Computed values

ωB97M-V/SMD//B3LYP-D4 with 12 explicit outer waters plus a DLPNO-CCSD(T) correction found without them gives the formation of [WO2(C3H2O4)(OH)2]²⁻ from [WO4]²⁻ and C3H4O4 in aqueous solution (ligand, in any protonation state: malonate) (remark: not checked against measurements, and ωB97M-V/SMD's mean absolute error on binding constants is 1.8 log units) a log_10 K (25 °C) of 5.7.
ωB97M-V//ωB97X-D3(BJ) predicts that the gas-phase reaction SiCl3(CH2CH2CH3) + B(OH)(OSiH3)2 → SiCl2(CH2CH2CH3)(OB(OSiH3)2) + HCl (second reactant: a molecular model of boron's hydroxyl; surface modeled: silica) has an Eckart tunneling coefficient of the highest-lying transition state at 100 °C of 1, an Eckart tunneling coefficient of the highest-lying transition state at 200 °C of 1, an Eckart tunneling coefficient of the highest-lying transition state at 300 °C of 1 and an Eckart tunneling coefficient of the highest-lying transition state at 400 °C of 1.